Calculated properties

- two-atom system of uncharged Tc and Au in free space, lowest electronic state found, spin-unrestricted: scalar-relativistic r2SCAN net number of unpaired spins (1.5 Å apart) 4, net number of unpaired spins (1.6 Å apart) 4, net number of unpaired spins (1.8 Å apart) 4, net number of unpaired spins (2 Å apart) 6, net number of unpaired spins (2.2 Å apart) 6
- zinc-blende GaAs (F-43m), Zn on Ga's site, with the pure elements as reservoirs: hybrid DFT (HSE06) (remark: not checked against measurements) formation energy with Fermi level in mid gap 0.40 eV, most stable charge with Fermi level in mid gap -1 e, formation energy with Fermi level at valence band top (charge -1) 1.07 eV
- amorphous Al2O3 with 7.2×10¹⁴ OH/cm², reaction MoCl5 → MoCl4* + Cl* at a full inhibitor layer of 1-octanethiol (bound by OctSH + OH* → C8H17S* + H2O; 4.5 per nm²), less one molecule per cell,, 1.11 nm² cell: HSE06-D3(BJ)//r2SCAN+rVV10 (remark: not checked against measurements; a product has no bond to the surface, and might desorb; a surface atom is drawn up, over an unknown barrier; its electronic state is in doubt; one patch of a glass that a learned potential made; the slab has a lower form) reaction energy (from the separated reactants to the adsorbed products) -0.76 eV
- O interstitial in amorphous In-Ga-Zn-O (In:Ga:Zn = 4:2:3), at a site where it rests at charge 0 as a peroxide ion, with O bonded to Ga at 1.96 Å, In at 2.19 Å, and O bonded to In at 2.09 Å, Zn at 2.19 Å, In at 2.64 Å: DFT (r2SCAN) (remark: a learned potential made the glass; not checked against measurements, and a related check on crystals missed; a single hole may be bound too weakly; one site in one model; includes a lasting rearrangement of the glass) effective correlation energy U 0.57 eV
- L12 PdCu3 (Pm-3m): RPBE + Boltzmann transport (remark: the same calculation in r2SCAN missed its lab check) electron mean free path at 295 K, as ρλ over the phonon-limited resistivity 26.1 nm, current-weighted electron mean free path at 295 K 28.7 nm
- substrate-free HfO2 film with a thickness of 8 cation layers, cut parallel to the (101) plane of the polar Pca21 crystal, polar axis c, at +3% biaxial strain, bare: PBEsol on r2SCAN+rVV10 geometries (remark: not checked against measurements; it may have no barrier to the lower form; only metastable) vacuum level at the polarization's positive face minus that at its negative face -1.31 eV
- RP Sr2TiO4, (001) film at 0% biaxial strain, space group I4/mmm, the ideal Ruddlesden-Popper cell's axes a ≤ b, single domain at 0 K and fixed strain: DFT-PBEsol (remark: the same calculation in r2SCAN+rVV10 missed its lab check) permittivity between fields of ±1 MV/cm (normal to the film) 19.8, polarization induced by 1 MV/cm (normal to the film) 1.67 μC/cm², energy density stored at 1 MV/cm (normal to the film) 0.83 J/cm³
- amorphous Ga-Zn oxide (Ga:Zn = 1:1), Ga atom (bonded to 4 O at 1.79 to 1.85 Å), defect-free, quenched sample 2: LAK on r2SCAN geometries (remark: such values missed their lab check; a learned potential made the glass) quadrupole coupling C_Q of ⁷¹Ga -15.9 MHz
- AbA–BcB–CaC–BcB stacking configuration of 4-layer MoSe2, sites lettered from the bottom, anions in capitals: DFT (LDA) (remark: not checked against measurements) valence band maximum relative to the vacuum above -5.158 eV, conduction band minimum relative to the vacuum above -4.313 eV
- β-Si3N4(0001) with 6.0 NH2/nm² and 6.0 NH/nm², band of the N-H stretch of hydrogen-bonded NH bonded to Hf and Si (one mode per cell) at the reacting site after the step N-H* + HfCp(NMe2)3 → N-Hf(C5H5)(NMe2)2* + HNMe2, 1.5 nm² cell: DFT-PBEsol (remark: the product may have lower forms) mean length of the stretching bonds 1.041 Å
- AlSc (Pm-3m, no. 221), 0.2 at.% excess Al: PBEsol + dilute-defect thermodynamics (remark: the same calculation in r2SCAN missed its lab check on diffusion in compounds; a lower path may exist) effective activation energy at 300 °C of diffusion by the Sc interstitial, formation plus migration 5.42 eV
- gas-phase dissociation Ga(allyl)Me2⁻ → GaMe2⁻ + allyl: ωB97M-V//ωB97X-D3(BJ) (remark: not checked against measurements) dissociation energy at 0 K 1.64 eV